HISS run on Ir₄Zr₄Si₃Ge (space group Pm, No. 6) (remark: doubtful: the cells may be in different spin or electronic states, so their differences needn't come from the stated change) finished: density of states within about 0.4 eV of the Fermi level = 0.371 states/eV per atom
TPSS run on SnIn₄Ni₃ (space group P4mm, No. 99) (remark: doubtful) finished: density of states within about 0.2 eV of the Fermi level = 0.475 states/eV per atom
PBEsol run on SnS₂ (tin(IV) sulfide) (space group Fd3̄m, No. 227), +1.2% shear strain between [001] and [110] finished: energy relative to the unstrained cell = 0.359 meV/atom, shear stress = 0.417 GPa
PBEsol run on PbTa₃ (space group I4̄2m, No. 121), -1.5% biaxial strain in the (110) plane finished: density of states within about 0.4 eV of the Fermi level = 0.604 states/eV per atom, energy relative to the unstrained cell = 8.118 meV/atom, mean in-plane stress, positive in tension = -4.522 GPa
LDA run on CoW (space group Pmma, No. 51) finished: density of states within about 0.4 eV of the Fermi level = 0.870 states/eV per atom
PET-OMAD-S (machine-learned potential) run on Ga2Al2BSb5 (space group R3m) finished: elastic constant C44 = 26.06 GPa, Poisson's ratio (Hill average) = 0.275, Vickers hardness (empirical estimate) = 4.388 GPa, longitudinal speed of sound in a polycrystal = 4.290 km/s, transverse speed of sound in a polycrystal = 2.390 km/s, elastic Debye temperature = 265.6 K
MS1 run on AlMgY₂ (space group P4/mmm, No. 123) finished: volume = 25.3 Å³/atom
PBEsol run on FeP (space group I4/mmm) finished: magnetic moment = 0.00 μB/atom
SG4 run on InNi₈Ca₃ (space group R3m, No. 160) finished: density of states within about 0.4 eV of the Fermi level = 0.881 states/eV per atom
rSCAN run on IrMo₄ (space group I4/m, No. 87) finished: density of states within about 0.2 eV of the Fermi level = 1.073 states/eV per atom
r2SCAN run on MgHf2Ni9 (space group P4/mmm), +2.4% biaxial strain in the (001) plane finished: volume = 12.5 Å³/atom
HSE06 run on Ga₂TeSe (space group Ima2, No. 46), +3% biaxial strain in the (001) plane finished: lattice constant a = 6.660 Å, lattice constant b = 8.235 Å, lattice constant c = 7.857 Å, density = 5.334 g/cm³, mean distance to the nearest neighbour = 2.706 Å, shortest distance from Se to its first shell of neighbours = 2.452 Å